compound & symmetry & case & theory & result \\
\hline
orthorhombic PbAl2S4 & Cccm & substitutional cadmium on the aluminum site, 1 in every 8 substituted & GGA-PBEsol & lattice constant a 6.019 Å; lattice constant b 10.28 Å; lattice constant c 10.22 Å; mean distance from the doped site to its 4 nearest neighbours 2.516 Å; change in volume per atom 0.307 % \\
rhombohedral Ge3Si3N8 & R-3m & substitutional carbon on the nitrogen site (next to 2 Ge and 2 Si), x_C = 12.5% & GGA-PBEsol & lattice constant a 5.677 Å; lattice constant c 13.91 Å; mean distance from the doped site to its 4 nearest neighbours 1.934 Å; change in volume per atom 2.006 % \\